Simulation summary

| Crystal | Symmetry | Theory | Calculated energy gap [eV] |
|---|---|---|---|
| ZrMoN2 | P4/mmm, #123 | HSE06 | 0.0 |
| AlB7N8 | Cm, #8 | WC | 1.6 |